According to r2SCAN+rVV10, Cs2SnCl6(100)/orthorhombic BiVO4(010) has a work of interfacial separation of 0.214 J m-2, a minimum atom–atom distance between film and substrate of 3.07 Å and an interfacial dipole of -0.693 eV.

According to r2SCAN+rVV10, WS2(0001)/BaO2(001) has a work of interfacial separation of 0.398 J m-2, a minimum atom–atom distance between film and substrate of 2.97 Å and an interfacial dipole of 0.206 eV.

According to a dielectric-dependent hybrid+SOC, the interface of LaScO3 with La0.5Bi0.5ScO3, (001) orientation, at the in-plane lattice constant of LaInO3 has a valence band step from La0.5Bi0.5ScO3 to LaScO3 of -0.641 eV, a calculated Eg(LaScO3) of 6.05 eV and a calculated Eg(La0.5Bi0.5ScO3) of 3.86 eV.

According to r2SCAN+rVV10, PtSi(100)/Na2PtO2(011) (remark: this method failed a lab check: work of separation) has a work of interfacial separation of 1.20 J m-2.